DFT results

| Crystal | Space group | Case | Method | Remark | Result |
|---|---|---|---|---|---|
| SnMoTe4 | Pmmn | - | HSE06 | - | calculated band gap 0.00 eV |
| CsRbNaAlH6 | F-43m | +1% equibiaxial strain in (001) | r2SCAN | - | calculated band gap 2.75 eV |
| SrSnO3 | Cmcm | - | r²SCAN+D3(BJ)-ATM | doubtful: it includes the strain energy of another functional's geometry | energy of formation -2.48 eV per atom |
| LaScSe2 | R-3m | on the lattice of YScSe2 | r2SCAN | - | resistivity from phonons at 300 K (in the basal plane) 22.60 μΩ cm; resistivity from phonons at 300 K (along c) 20.19 μΩ cm; electron-phonon coupling constant λ 0.452; electrons' mean free path at 300 K 5.646 nm |
| Y5Pb2O12 | C2/m | - | HSE06 | - | volume 14.1 Å³ per atom |
| TaPd | P4/nmm | -1.6% uniaxial strain along [100] | HSE06 | - | lowest optical phonon at the zone centre (negative if imaginary) 137.1 cm⁻¹ |
| MoNb2W3 | P4/mmm | - | PET-MAD-S 1.6 (machine-learned potential) | - | energy of formation -0.01 eV per atom |
| LaLu3O6 | Pmn21 | - | HSE06 | - | calculated smallest direct gap 3.974 eV |